First-principles data

| Formula | Symmetry | Method | Result |
|---|---|---|---|
| triclinic ordered Tl₂Ge₀.₅Si₀.₅Se₃ | P1, #1 | r2SCAN+rVV10 | energy offset between the first and second valence bands 0.04 eV |
| tetragonal manganese cobalt silicide (MnCoSi₂) | P4/mmm, #123 | r2SCAN | heat of formation -0.32 eV/atom |
| orthorhombic scandium silicide (Sc₂Si) | Pnma, #62 | r2SCAN | avg. Bader vol. (Sc) 13.5 Å3; avg. Bader vol. (Si) 34.4 Å3 |
| YPt2Zn3 | Immm | r2SCAN | bare intraband plasma frequency ħω_p 4.11 eV; unscreened plasma energy (minimum over polarisation directions) 3.37 eV; lowest plasmon energy 13.01 eV; plasmonic FOM (−Re ε/Im ε) at 633 nm 0.53; fraction of incident sunlight absorbed by an opaque specimen 34 %; fraction of daylight transmitted by a 10-nm-thick film 31 % |
| tetragonal scandium manganese nickel phosphide (ScMnNiP₂) | I4̄m2, #119 | r2SCAN | mean Bader charge on scandium atoms 1.61 e; mean Bader charge on manganese atoms 0.55 e; mean Bader charge on nickel atoms -0.11 e; mean Bader charge on phosphorus atoms -1.02 e |
| monoclinic BaBi₂B₄O₁₀ | P2₁/c, #14 | HSE06 | theoretical bandgap energy 4.70 eV |
| monoclinic ordered In₁.₇₅Ga₀.₂₅Sn | C2/m, #12 | r2SCAN | cell volume per atom 27.6 Å³/atom |
| orthorhombic intermetallic WCrCoIr | Pmmm, #47 | r2SCAN | cell volume per atom 13.2 Å³/atom |
| tetragonal barium palladium gallium antimonide (BaPd₂GaSb) | P4/nmm, #129 | r2SCAN | worst-axis ρ0λ 20.2 ×10⁻¹⁶ Ω m² |
| orthorhombic Sr₂InGeTe₅ | Cmc2₁, #36 | r2SCAN+rVV10 | magnitude of e²qQ/h at the Ge site 29.8 MHz; highest zero-field quadrupole resonance frequency of the Ge nuclei 4.97 MHz |
| hexagonal ordered ZrI₁.₅Br₁.₅ | P6̄2m, #189 | r2SCAN+rVV10 shifted to the HSE06 gap | optical absorption edge at 10 μm⁻¹ (direct transitions only) 1.39 eV; ideal solar cell efficiency η (thickness L = 0.5 μm, direct absorption) 19.8 % |
| triclinic V₂OF₅ | P1, #1 | r2SCAN+U shifted to the HSE06 gap | optical absorption edge at 1 μm⁻¹ (direct transitions only) 2.96 eV; theoretical onset–gap separation (E_onset − E_gap) 0.06 eV; optical absorption edge at 10 μm⁻¹ (direct transitions only) 3.39 eV; coefficient of direct absorption for 589 nm light 0.00 per μm; ideal solar cell efficiency η (thickness L = 0.5 μm, direct absorption) 4.4 % |